DFT results

## Zr6AgIn in Pm-3
r2SCAN results
electronic DOS at the Fermi energy: 0.94 per eV per atom